Computed values

Ca3Pt4Zn4 (Immm, No. 71) by r²SCAN -> elastic constant (C44) 28.5 GPa, elastic constant (C55) 28.5 GPa, elastic constant (C66) 47.7 GPa
GeScTe3 (P21/m, No. 11) by r2SCAN+rVV10 -> field gradient Vzz (Sc) -0.97 ×10²¹ V/m², field gradient's asymmetry (Sc) 0.11, quadrupole coupling size (Sc) 5.16 MHz, highest NQR line (Sc) 1.10 MHz, field gradient Vzz (Ge) 2.98 ×10²¹ V/m², field gradient's asymmetry (Ge) 0.05
Ag2K2S4Zr (C222, No. 21) by r2SCAN+rVV10 -> energy above hull 49 meV/atom, cohesive energy 4.10 eV/atom, density 3.67 g/cm³
Ca2Pt6AlB (R-3m) by r²SCAN -> interband ε2 (0.5 eV) 27, interband ε2 (0.75 eV) 20, interband ε2 (1 eV) 18, interband ε2 (1.25 eV) 23, interband ε2 (1.5 eV) 26, interband ε2 (2 eV) 18
AgLi3S2 (Ibam, No. 72) by r²SCAN -> field gradient Vzz (Ag) -22.2 ×10²¹ V/m², field gradient's asymmetry (Ag) 0.25, field gradient Vzz (S) 6.00 ×10²¹ V/m², field gradient's asymmetry (S) 0.15, quadrupole coupling size (S) 10.1 MHz, highest NQR line (S) 5.06 MHz
TiCu3Zn4 (P4/mmm) by r²SCAN -> elastic constant (C11) 197 GPa, elastic constant (C12) 61.3 GPa, elastic constant (C13) 112 GPa, elastic constant (C33) 142 GPa, elastic constant (C44) 93.9 GPa, elastic constant (C66) 41.3 GPa
Cd2Li4PdRh (P-4m2, No. 115) by r²SCAN -> plasma frequency 5.05 eV, rms Fermi velocity 6.61 ×10⁵ m/s, resistivity times mean free path 14.5 ×10⁻¹⁶ Ω m², lowest plasma frequency 4.97 eV, highest plasma frequency 5.20 eV, resistivity times mean free path along best axis 13.9 ×10⁻¹⁶ Ω m²
CLa3Sb (Pm-3m, No. 221) by r2SCAN+rVV10 -> states at the Fermi level per eV per atom of its element (La 5d) 0.87, states at the Fermi level per eV per atom of its element (La 4f) 0.13, states at the Fermi level per eV per atom of its element (C 2p) 0.23, states at the Fermi level per eV per atom of its element (Sb 5s) 0.011, states at the Fermi level per eV per atom of its element (Sb 5p) 0.096
C10H21Cl2N3OPt (P-1, No. 2) by HSE06 -> theoretical least direct gap 4.97 eV, theoretical band gap with spin-orbit coupling 4.76 eV, theoretical least direct gap with spin-orbit coupling 4.78 eV
Ag2AuMg8 (C2/m, No. 12) by r²SCAN -> colour CIELAB (L*) 92, colour CIELAB (a*) 0.00, colour CIELAB (b*) 2, colour CIELAB (C*) 2
Ti3VSb2(PO4)6 (R3) by r2SCAN+U -> effective density of valence states at 300 K 1.5e+21 per cm³, distance to the next valence band of its spin 0.00 eV, distance to the valence top of the other spin 0.74 eV
Y3Cu2Si4 (C2/m) by r²SCAN -> states at the Fermi level per eV per atom of its element (Y 4d) 0.80, states at the Fermi level per eV per atom of its element (Cu 3d) 0.084, states at the Fermi level per eV per atom of its element (Si 3p) 0.14
CrSbSe (P213, No. 198) by r²SCAN -> energy above hull 95 meV/atom, cohesive energy 3.27 eV/atom, density 6.39 g/cm³, formation energy with spin-orbit coupling -0.411 eV/atom
Br4CsLiPb (P21/m, No. 11) by r2SCAN+rVV10 -> energy above hull 31 meV/atom, cohesive energy 3.16 eV/atom, density 4.83 g/cm³, formation energy with spin-orbit coupling -1.487 eV/atom
Au2IrTi2 (Cmmm, No. 65) by r²SCAN -> mean Bader charge (Ti) 1.44 e, mean Bader charge (Ir) -1.63 e, mean Bader charge (Au) -0.63 e
O7Pb2Te2 (Cm, No. 8) by r²SCAN -> hole mass (at 25° from [10−1]) 1.7 m_e, hole mass (along b) 5.3 m_e, hole mass (at 4° from [101]) 6.0 m_e
HfTiSn (P4/nmm), 119Sn Mössbauer spectrum by r²SCAN -> isomer shift against CaSnO3 or SnO2 (Sn) 1.60 mm/s
Co2ZnAl (P4/mmm) by r²SCAN -> states at the Fermi level 0.44 per eV per atom
InMg2Pd2 (Fdd2, No. 43) by r²SCAN -> absorption of a small sphere in water (400 to 700 nm) 19 μm²/μm³, absorption of a small sphere in water (700 to 1350 nm) 4.0 μm²/μm³
C22H28Cd2Cl2N4O6 (P-1) by r2SCAN+rVV10 -> nearest neighbours (Cd–Cl) 2.57 Å
K2O6PaPt (Fm-3m, No. 225) by r²SCAN -> mean Bader charge (K) 0.85 e, mean Bader charge (Pt) 1.88 e, mean Bader charge (Pa) 2.91 e, mean Bader charge (O) -1.08 e
GeSeTe3Zr (Cmc21, No. 36) by r2SCAN+rVV10 -> formation energy -0.7 eV per atom
NdMg3 (Fm-3m) by r²SCAN (remark: metallic, and in good metals electrons carry most of the heat) -> electronic thermal conductivity by Wiedemann Franz at 300 K 38 W/(m K), bulk over shear modulus 1.35, longitudinal sound speed 4.77 km/s, transverse sound speed 2.91 km/s, mean sound speed 3.21 km/s, Debye temperature 326 K, minimum lattice thermal conductivity 0.68 W/(m K)
FePtZr4 (P4/mcc, No. 124) by r²SCAN -> nearest neighbours (Fe–Fe) 2.74 Å, nearest neighbours (Pt–Pt) 2.74 Å, nearest neighbours (Zr–Fe) 2.76 Å